Computed values

We ran r2SCAN meta-GGA on NbCoNiGa (space group F-43m, no. 216) and found that its imaginary part of the interband dielectric function at 3 eV is 23 and its imaginary part of the interband dielectric function at 5 eV is 10.
We ran r2SCAN+rVV10 on Hf2NbTe2 (space group I4/mmm) and found that its imaginary part of the interband dielectric function at 0.5 eV is 15, its imaginary part of the interband dielectric function at 0.75 eV is 18, its imaginary part of the interband dielectric function at 1 eV is 18, its imaginary part of the interband dielectric function at 1.25 eV is 8.2, its imaginary part of the interband dielectric function at 1.5 eV is 6.1 and its imaginary part of the interband dielectric function at 2 eV is 11.
When HfTaCu<sub>2</sub>Ge<sub>4</sub> (space group P4mm, no. 99) is calculated with r2SCAN meta-GGA, the imaginary part of the interband dielectric function at 0.5 eV is 20, the imaginary part of the interband dielectric function at 0.75 eV is 26, the imaginary part of the interband dielectric function at 1 eV is 33, the imaginary part of the interband dielectric function at 1.25 eV is 37, the imaginary part of the interband dielectric function at 1.5 eV is 37 and the imaginary part of the interband dielectric function at 2 eV is 28.
When La<sub>2</sub>In<sub>2</sub>Ga (space group C2/m, no. 12) is calculated with r2SCAN meta-GGA, the imaginary part of the interband dielectric function at 0.5 eV is 46, the imaginary part of the interband dielectric function at 0.75 eV is 37, the imaginary part of the interband dielectric function at 1 eV is 28, the imaginary part of the interband dielectric function at 1.25 eV is 24, the imaginary part of the interband dielectric function at 1.5 eV is 20 and the imaginary part of the interband dielectric function at 2 eV is 17.
We ran r2SCAN meta-GGA on Sr<sub>4</sub>Ca<sub>3</sub>Sn<sub>3</sub>N<sub>2</sub> (space group Cmmm, no. 65) and found that its imaginary part of the interband dielectric function at 3 eV is 8.5 and its imaginary part of the interband dielectric function at 5 eV is 5.6.
We ran r2SCAN meta-GGA on Zr4Cu3P8 (space group P-4m2) and found that its imaginary part of the interband dielectric function at 3 eV is 16 and its imaginary part of the interband dielectric function at 5 eV is 11.
We ran r2SCAN meta-GGA on PdInGa<sub>3</sub> (space group P2<sub>1</sub>/m, no. 11) and found that its imaginary part of the interband dielectric function at 0.5 eV is 99, its imaginary part of the interband dielectric function at 0.75 eV is 73, its imaginary part of the interband dielectric function at 1 eV is 69, its imaginary part of the interband dielectric function at 1.25 eV is 65, its imaginary part of the interband dielectric function at 1.5 eV is 50 and its imaginary part of the interband dielectric function at 2 eV is 32.
We ran r2SCAN meta-GGA on Ba<sub>3</sub>Ta<sub>2</sub>O<sub>7</sub> (space group I4/mmm, no. 139) and found that its imaginary part of the interband dielectric function at 0.5 eV is 11, its imaginary part of the interband dielectric function at 0.75 eV is 5.4, its imaginary part of the interband dielectric function at 1 eV is 15, its imaginary part of the interband dielectric function at 1.25 eV is 6.9, its imaginary part of the interband dielectric function at 1.5 eV is 1.6 and its imaginary part of the interband dielectric function at 2 eV is 0.20.
We ran r2SCAN meta-GGA on HgPd<sub>2</sub>PtO<sub>6</sub> (space group Cmmm, no. 65) and found that its imaginary part of the interband dielectric function at 0.5 eV is 9.7, its imaginary part of the interband dielectric function at 0.75 eV is 11, its imaginary part of the interband dielectric function at 1 eV is 6.0, its imaginary part of the interband dielectric function at 1.25 eV is 18, its imaginary part of the interband dielectric function at 1.5 eV is 15 and its imaginary part of the interband dielectric function at 2 eV is 16.
When Y<sub>6</sub>PtAs<sub>2</sub>S<sub>3</sub> (space group C2/m, no. 12) is calculated with r2SCAN meta-GGA, the imaginary part of the interband dielectric function at 0.5 eV is 46, the imaginary part of the interband dielectric function at 0.75 eV is 32, the imaginary part of the interband dielectric function at 1 eV is 20, the imaginary part of the interband dielectric function at 1.25 eV is 12, the imaginary part of the interband dielectric function at 1.5 eV is 8.1 and the imaginary part of the interband dielectric function at 2 eV is 4.8.
We ran r2SCAN+rVV10 on HfNbS<sub>4</sub> (space group P2/m, no. 10) and found that its imaginary part of the interband dielectric function at 3 eV is 5.1 and its imaginary part of the interband dielectric function at 5 eV is 8.2.
When Sr<sub>3</sub>Ca<sub>12</sub>Mg (space group P4/mmm, no. 123) is calculated with r2SCAN meta-GGA, the imaginary part of the interband dielectric function at 3 eV is 2.0 and the imaginary part of the interband dielectric function at 5 eV is 2.6.
When Sc<sub>2</sub>Co<sub>3</sub>Si (space group R-3m, no. 166) is calculated with r2SCAN meta-GGA, the imaginary part of the interband dielectric function at 0.5 eV is 82, the imaginary part of the interband dielectric function at 0.75 eV is 57, the imaginary part of the interband dielectric function at 1 eV is 38, the imaginary part of the interband dielectric function at 1.25 eV is 33, the imaginary part of the interband dielectric function at 1.5 eV is 29 and the imaginary part of the interband dielectric function at 2 eV is 19.
We ran r2SCAN meta-GGA on CaZrFe<sub>4</sub>Si<sub>4</sub> (space group P4/mmm, no. 123) and found that its imaginary part of the interband dielectric function at 0.5 eV is 54, its imaginary part of the interband dielectric function at 0.75 eV is 42, its imaginary part of the interband dielectric function at 1 eV is 33, its imaginary part of the interband dielectric function at 1.25 eV is 28, its imaginary part of the interband dielectric function at 1.5 eV is 24 and its imaginary part of the interband dielectric function at 2 eV is 16.
When Ba<sub>2</sub>CaLaSe<sub>4</sub> (space group P2/m, no. 10) is calculated with r2SCAN+rVV10, the imaginary part of the interband dielectric function at 3 eV is 0.21 and the imaginary part of the interband dielectric function at 5 eV is 6.0.
We ran r2SCAN meta-GGA on La<sub>2</sub>CuAuAl<sub>6</sub> (space group P4mm, no. 99) and found that its imaginary part of the interband dielectric function at 0.5 eV is 25, its imaginary part of the interband dielectric function at 0.75 eV is 54, its imaginary part of the interband dielectric function at 1 eV is 36, its imaginary part of the interband dielectric function at 1.25 eV is 33, its imaginary part of the interband dielectric function at 1.5 eV is 28 and its imaginary part of the interband dielectric function at 2 eV is 24.